DFT results

According to rev-vdW-DF2//r²SCAN+rVV10, the reaction O-H* + HfCp(NMe2)3 → O-Hf(C5H5)(NMe2)2* + HNMe2 (HfCp(NMe2)3 = (cyclopentadienyl)tris(dimethylamido)hafnium) at a full inhibitor layer of butanoic acid (bound by nPrCOOH + OH* → C4H7O2* + H2O; 3.4 per nm²) on amorphous SiO2 with 4.1 OH per nm² (1.45 nm² cell) (remark: not checked against measurements; from a constrained structure, not a true saddle; one patch of a glass that a learned potential made; the slab has a lower form) has a transition-state energy referenced to the reactants at infinite separation of 0.50 eV, a ΔE‡ (from the adsorbed state) of 1.29 eV and a shift of the transition-state energy by the inhibitor, inhibited less uninhibited surface, each at its best site of 1.97 eV.